Formula & System & Theory & Remark & Result \\
\hline
net ALD reaction Nb(CH$_{3}$O)$_{5}$(g) + 2/3 Si$_{3}$H$_{8}$(g) → NbSi$_{2}$(s) + 61/6 H$_{2}$(g) + 5 CO(g) & - & r²SCAN+rVV10//rev-vdW-DF2 & this method missed its lab check, putting depositions too far uphill & electronic reaction energy 10.24 eV; reaction free energy with each gas at 1 bar (200 °C) 0.26 eV; reaction free energy with each gas at 1 bar (300 °C) -1.40 eV; reaction free energy with each gas at 1 bar (400 °C) -3.08 eV \\
a stack of SiO2 on relaxed Si0.5Ge0.5(001) & interface 2 & HISS & one small model of the interface; the alloy is an ordered stand-in; the same calculation in HSE06 missed its lab check & valence band offset (VBM of Si0.5Ge0.5 less that of amorphous SiO2) 4.79 eV; conduction band offset (CBM of amorphous SiO2 less that of Si0.5Ge0.5) 2.58 eV \\
Zr + Lu system (two neutral atoms in free space) & lowest electronic state found, relative to the separated-atom limit & scalar-relativistic PBE0 & not checked against measurements & interaction energy (0.35 Å apart) 9574.5 eV; interaction energy (0.4 Å apart) 6556.2 eV; interaction energy (0.45 Å apart) 4616.0 eV; interaction energy (0.5 Å apart) 3279.6 eV; interaction energy (0.6 Å apart) 1705.2 eV; interaction energy (0.7 Å apart) 960.9 eV \\
LaLuO$_{3}$ with the perovskite structure & film orientation: (001), biaxial strain: -2%, SG: P21/m, axes: pseudocubic, a ≤ b & DFT-PBEsol & not checked against measurements & lattice constant a 4.055 Å; lattice constant b 4.055 Å; lattice constant c 4.212 Å; volume per formula unit 69.23 Å³; mean bond angle at the anions that join octahedra 142.3 degrees; largest deviation of a cell angle from 90° 1.7 degrees \\